First-principles data

At the ωB97M-V/SMD//B3LYP-D4 level, the intermediate in the aqueous cleavage of the Si-O bond of SiF2-O in the ring SiF2O(SiH2O) (a cluster model of strained SiO2) by HF with H3O⁺ (3 further explicit waters, etchant at 1 mol/L, its parts already together, associative path; at this point: adduct) shows a Si-O WBO (bond to leaving group) of 0.40, a charge of the central Si in Knizia's intrinsic atomic orbital scheme of 2.02 e and an intrinsic atomic orbital (IAO) charge of the departing oxygen of -0.97 e.
According to ωB97M-V/SMD//B3LYP-D4, the third transition state in the aqueous cleavage of the Si-O bond of Si(OH)3-OAs(OH)2 (a cluster model of arsenic-doped oxide) by H2F3⁻ (3 further explicit waters, etchant at 1 mol/L, associative path; at this point: Si-O breaks and H transfer) has a Si-O WBO (bond to leaving group) of 0.21, a charge of the central Si in Knizia's intrinsic atomic orbital scheme of 1.94 e and an intrinsic atomic orbital (IAO) charge of the departing oxygen of -0.80 e.